When the reaction PH3(g) → PH2* + H* (dissociative adsorption; PH2 goes to the Al atom and H to the Sb atom) at two bonded surface atoms (bare Al and bare Sb) on bare AlSb(110) (in-plane supercell area 1.61 nm²) is calculated with rev-vdW-DF2//r2SCAN+rVV10 (remark: r2SCAN+rVV10 missed its lab check on barriers), the activation energy from the adsorbed state is 1.23 eV, the E_TS relative to separated reactants is 0.38 eV and the barrier for the reverse reaction is 0.53 eV. We ran DFT (r2SCAN) on a Ga atom (neighbours O at 1.82, 1.84 and 1.85 Å; H at 1.62 Å; nearest metal Ga at 3.11 Å; 1.62 Å from the defect) at an O vacancy holding one H (charge -1; as H on metal; the missing O was bonded to 3 Ga; nearest metals Ga at 1.8 Å, Ga at 1.8 Å, Ga at 2.5 Å, Ga at 3.4 Å and Ga at 3.7 Å) in Ga-Zn-O in the amorphous phase (Ga:Zn at. ratio 5:1) (remark: such values missed their lab check; a learned potential made the glass; metals trap two of the electrons) and found that its ⁷¹Ga QCC (C_Q) is -12.3 MHz and its η (EFG) is 0.41.